Simulation summary

1. C8H12BrN3O3S (P21): r2SCAN+rVV10 nearest neighbours (H–O) 0.98 Å, nearest neighbours (H–N) 1.02 Å, nearest neighbours (C–H) 1.08 Å, nearest neighbours (C–O) 1.23 Å, nearest neighbours (C–N) 1.31 Å, nearest neighbours (C–S) 1.80 Å
2. potassium calcium osmium oxide (K2Ca2OsO6) (C2/m): r2SCAN meta-GGA electron density of states mass 17 m_e, effective density of conduction states at 300 K 1.7e+21 per cm³, distance to the next conduction band of its spin 0.51 eV, hole mass 6.7 m_e, hole density of states mass 7.3 m_e, effective density of valence states at 300 K 5e+20 per cm³
3. Ti4Ir2Zn3 intermetallic (C2/m): r2SCAN meta-GGA computed band gap with spin-orbit coupling 0.00 eV
4. Fe2(CO3)3 (R3): r2SCAN+U shifted to the HSE06 gap onset of direct absorption at 1 per μm 3.47 eV, computed onset above band gap 0.00 eV, onset of direct absorption at 10 per μm 3.60 eV, direct absorption at 589 nm 0.00 per μm, efficiency of an ideal solar cell 0.5 μm thick by direct absorption 1.4 %
5. BaCaSn6 intermetallic (P-6m2): r2SCAN meta-GGA computed band gap 0.00 eV
6. SnAsI5 (P-1): r2SCAN+rVV10 energy of formation -0.33 eV per atom
7. calcium yttrium sulfide (Ca2YS3) (Immm): r2SCAN meta-GGA permittivity at 633 nm (ε1) 0.59, permittivity at 633 nm (ε2) 0.68
8. Ca3Mg2In9 intermetallic (Immm): r2SCAN meta-GGA colour CIELAB (L*) 86, colour CIELAB (a*) -1, colour CIELAB (b*) -2, colour CIELAB (C*) 2
9. Sc2PtGa intermetallic (P21/m): r2SCAN meta-GGA absorption of a small sphere in water (400 to 700 nm) 19 μm²/μm³, absorption of a small sphere in water (700 to 1350 nm) 4.5 μm²/μm³
10. C8H6Cl2O2 (P-1): r2SCAN+rVV10 shifted to the HSE06 gap onset of direct absorption at 1 per μm 4.54 eV, computed onset above band gap 0.17 eV, onset of direct absorption at 10 per μm 4.54 eV, direct absorption at 589 nm 0.00 per μm, efficiency of an ideal solar cell 0.5 μm thick by direct absorption 0.0 %
11. Mo2IrPt intermetallic (Pmmm): r2SCAN meta-GGA mean Bader basin volume (Mo) 12.9 Å³, mean Bader basin volume (Ir) 16.7 Å³, mean Bader basin volume (Pt) 17.4 Å³
12. RhIrPt2 intermetallic (P4mm): r2SCAN meta-GGA shear modulus 122 GPa, Young's modulus 321 GPa, Poisson ratio 0.32, density 19.4 g/cm³, hydrostatic bulk modulus 296 GPa, universal anisotropy index 0.09